Simulation summary

MnCoAs [F-43m] was studied in r²SCAN, where its D_calc equals 7.38 g/cm^3, its energy relative to competing phases equals 83 meV per atom, its atomisation energy per atom equals 3.86 eV/atom and its electronic DOS g(E_F) equals 0.58 per eV per atom.